First-principles data

formula  case  theory  core-level O 1s binding energy (from the vacuum level, calibrated to one measured line) [eV]
hydroxylated α-Al2O3(0001) (15.3 bridging OH/nm²)  surface O atom (bonded to 4 Al; 2.2 Å below the surface's top heavy atom; one of 21 alike)  PBEsol ΔSCF on r2SCAN+rVV10 geometries  534.57